Calculated properties

When monoclinic HfTiNaTe₄ (Cm) is calculated with SevenNet-0 (machine-learned potential), the B0 is 18 GPa. We ran B3LYP on AuScO2 (R-3m) (on the lattice of AgScO2) and found that its B0 is 136 GPa. When Ca2LaTaO6 (R-3) is calculated with GGA-PBEsol, the B0 is 134 GPa. When hexagonal IrGa₆TeSe (P-62c) is calculated with PET-MAD-S 1.6 (machine-learned potential), the B0 is 70 GPa. We ran MACE-MPA-0 (machine-learned potential) on Au4MnGa (Cmmm) and found that its B0 is 121 GPa. We ran PET-OMAD-S (machine-learned potential) on orthorhombic HfLu₃N₄ (Cmmm) and found that its B0 is 217 GPa. When tetragonal Ni₄PdAuFe₂ (P4/mmm) is calculated with EAM (force field), the B0 is 139 GPa. We ran GGA-PBEsol on Lu2AlNbO7 (Cm) and found that its B0 is 127 GPa. When orthorhombic PbMnSb₂O₈ (Cmmm) (on the lattice of MnSnSb2O8) is calculated with GGA-PBEsol (remark: doubtful), the B0 is 169 GPa. We ran MACE-MPA-0 (machine-learned potential) on monoclinic CaH₄O₂Br₂ (C2/m) and found that its B0 is 20 GPa. When tetragonal PbAl₈ (I4/mmm) is calculated with GGA-PBEsol, the B0 is 68 GPa. When cubic GaV₃C (Pm-3m) (on the lattice of Ti3GaC) is calculated with HSE, the B0 is 127 GPa.